Calculated properties

Within SevenNet-l3i5 (machine-learned potential), Zr₂CO [R-3m] is found to have an elastic stiffness coefficient c44 of 73.45 GPa, a Poisson's ratio (Hill) of 0.326, a polycrystalline longitudinal elastic wave velocity vl of 6.705 km s⁻¹, a vt (polycrystal) of 3.408 km s⁻¹ and a Debye temperature (elastic) of 484.8 K.

Within PBEsol, Pb₂CaWO₆ [Fm-3m] (remark: doubtful) is found to have a harmonic mean of the directional hole effective masses of 1.835 m_0.

spinel MgIn₂O₄ was studied in PET-MAD-S 1.6 (machine-learned potential), where its volume equals 12.7 Å^3/atom.

Within PBE+D3(BJ), Ga₄TeSe₂S [P3m1] (biaxially strained by -4.5% in the (0001) plane) is found to have a lattice strain perpendicular to the (0001) planes of 2.868 %.

CoNi₃O₄ [P2/m] (+1.5% uniaxial deformation along [100], cell otherwise fixed) was studied in PBE+U, where its magnetic moment equals 0.12 μ_B/atom.

Within PBE, Al₅BN₆ [R3] (biaxially strained by -0.5% in the (0001) plane) is found to have a calculated energy gap of 4.49 eV.

Within optB88-vdW, Pd₃Co₃Si₂Ge [Pm] is found to have a density of states within about 0.2 eV of the Fermi energy of 0.801 states/eV per atom, a spin polarization near the Fermi level of -42.20 % and a largest atomic spin magnetic moment of 0.958 μB.

Within PBEsol, BAlAsSb [Pmm2] is found to have a Hill shear modulus of 48.58 GPa and an E_Hill of 120.8 GPa.